Computed values

rhombohedral Nb₂Co₃Cu [R3̄m, rhombohedral], biaxially strained by +1% in the (101̄0) plane by r2SCAN => volume 13 Å³/atom
tetragonal HfZrPt₁₂In₂ [I4/mmm, tetragonal], biaxially strained by +1.5% in the (110) plane by PBEsol => density of states within about 0.4 eV of the Fermi level 0.491 states/eV per atom, energy relative to the unstrained cell 6.125 meV/atom, mean in-plane stress, positive in tension 3.951 GPa
C4H8N2O2Se [P-1], +3% uniaxial strain along [010] by DSH => calculated band gap 5.1 eV
monoclinic Si₆H₁₈F₂N₂Pd [C2/m, monoclinic] by r2SCAN+rVV10+SOC => volume 11 Å³/atom
tetragonal Hf₂Ir₂Co₂InGa [P4̄m2, tetragonal] by PBEsol => density of states within about 0.2 eV of the Fermi level 0.381 states/eV per atom, spin polarisation near the Fermi level 54.51 %, largest spin moment on one atom 0.928 μB
monoclinic Zr₂FeSi₂ [C2/m, monoclinic] by r2SCAN => volume 16 Å³/atom
monoclinic WMo₂CrC₄ [Cm, monoclinic] by TM => calculated band gap 0.0 eV
tetragonal MgTaNi₂ [P4/mmm, tetragonal] by r2SCAN => density of states within about 0.2 eV of the Fermi level 0.500 states/eV per atom, mean Fermi velocity 4.310 10⁵ m/s
orthorhombic Zr₂CrMnCo₂ [Cmcm, orthorhombic], biaxially strained by -1.5% in the (100) plane by HSE06 (remark: doubtful: it relaxed to a cell whose proportions differ from the given one's by over 8%) => net moment 1.4 μB/atom
orthorhombic Fe₅Co₆Ga [Cmmm, orthorhombic] by PET-OMat-S (machine-learned potential) => volume 12 Å³/atom
rhombohedral Ti₃IrNi₃Si₅ [R3m, rhombohedral], biaxially strained by +1% in the (0001) plane by r2SCAN => density of states within about 0.4 eV of the Fermi level 0.424 states/eV per atom, energy relative to the unstrained cell 2.267 meV/atom, mean in-plane stress, positive in tension 2.670 GPa
HfPt2S2Se4 [P3m1], -2.4% biaxial strain in the (0001) plane, other dimensions held by HSE06+D3 => calculated smallest direct gap 1.616 eV, energy relative to the unstrained cell 16.69 meV/atom, mean in-plane stress, positive in tension -5.208 GPa
monoclinic RbTaP₂O₈ [C2/m, monoclinic], +0.5% uniaxial strain parallel to [001] by r2SCAN => energy relative to the unstrained cell -0.060 meV/atom, uniaxial stress, positive in tension 0.170 GPa
cubic Hf₂Zr₆ON [Fm3̄m, cubic], -1% uniaxial strain parallel to [110] by SevenNet-0 (machine-learned potential) => volume 19 Å³/atom
Ga3Al3N4P2 [P3m1], -4.5% uniaxial strain along [11-20] by HSE06 => density of states within about 0.4 eV of the Fermi level 0.045 states/eV per atom
tetragonal Y₂Ga₂Ge₂N [I4/mmm, tetragonal] by PET-OMAD-S (machine-learned potential) => shear modulus (Hill average) 48.66 GPa, Young's modulus (Hill average) 122.9 GPa, elastic constant C11 137.7 GPa, elastic constant C12 67.55 GPa, elastic constant C13 43.46 GPa, elastic constant C33 195.7 GPa
orthorhombic LaYAl₂O₆ [Imm2, orthorhombic] by LAK => volume 11 Å³/atom
rhombohedral C₄F₆ [R3̄m, rhombohedral], pressurized to 1.5 GPa by r2SCAN => calculated band gap 6.5 eV
tetragonal Fe₆CoPt₂Ni [P4mm, tetragonal] by TM => net moment 2.0 μB/atom
tetragonal LaCrCl₂F₄ [I4/mmm, tetragonal], alternating spin-up and spin-down (110) planes by r2SCAN => density 3.055 g/cm³, mean distance to the nearest neighbour 2.067 Å
CsKSeF6 [P312] by PBEsol+D3(BJ) (remark: doubtful) => hole mass (harmonic mean over directions) 3.714 m_e
C10H9N3 [P-1], at 0.5 GPa by optB88-vdW => calculated band gap 2.6 eV
monoclinic potassium cyanamide [C2/m, monoclinic] by r2SCAN => volume 18 Å³/atom
triclinic C₁₀H₁₄MgN₄O₈ [P1̄, triclinic], pressurized to 3 GPa by HSE06+D3 => lattice constant a 5.019 Å, lattice constant b 6.757 Å, lattice constant c 9.465 Å, density 1.871 g/cm³, mean distance to the nearest neighbour 1.139 Å, shortest distance from N to its first shell of neighbours 1.308 Å
tetragonal Ba₂Ca₂As₂O [I4/mmm, tetragonal] by MS-PBEl => calculated band gap 0.8 eV
trigonal NiCu₁₀Al₃ [P3m1, trigonal], pressurized to 12 GPa by r2SCAN => volume 11 Å³/atom
tetragonal CdTaNO₂ [P4mm, tetragonal] by HSE06 => calculated smallest direct gap 2.148 eV, hole mass (harmonic mean over directions) 1.157 m_e
orthorhombic Hf₇TiC₂N₂ [Pmm2, orthorhombic] by MACE-MPA-0 (machine-learned potential) => energy of formation -1.0 eV/atom
tetragonal Rb₂GeBr₂I₂ [I4/mmm, tetragonal] by vdW-DF3-opt2 => mean electron mass 0.18 m_e
triclinic MgZnSe₂ [P1, triclinic] by PBEsol => energy relative to the Pmc21 order 2.437 meV/atom
monoclinic ScFeMo₄ [C2/m, monoclinic] by r2SCAN => density 8.429 g/cm³, mean distance to the nearest neighbour 2.656 Å, lattice constant a 9.836 Å, lattice constant b 3.195 Å, lattice constant c 6.347 Å, β of the conventional cell 106.8 °
AgCd2AlTe4 [I-42m] by HSE06 => elastic constant C33 54.76 GPa, elastic constant C44 21.89 GPa, Poisson's ratio (Hill average) 0.331, longitudinal speed of sound in a polycrystal 3.403 km/s, transverse speed of sound in a polycrystal 1.712 km/s, elastic Debye temperature 178.1 K